- SnF2 (space group P41212): HSE06 theoretical Eg^dir 4.91 eV, mass per unit volume 4.28 g cm⁻³, formation energy with respect to competing phases -27 meV per atom; vs expt.: SnF2 (monoclinic, C2/c): density 4.8749 g/cm³ (single crystal, 293 K, buoyancy)
- hexagonal TaNbS4 (space group #187): r²SCAN+rVV10 mass per unit volume 5.72 g cm⁻³, density of states at the Fermi energy 0.651 per eV per atom
- LT-magnesium nickel hydride, gap: own, wavelength: 589, thickness: 500: r²SCAN with independent particles and r²SCAN's gap, where absorption reaches 1 per μm (remark: by direct transitions alone, 0.29 eV above the indirect gap) photon energy at α = 1 × 10⁴ cm⁻¹ 2.20 eV
- tetragonal Li15Gd2Cu3 (space group #123): r2SCAN magnetic moment 0.00 μB/atom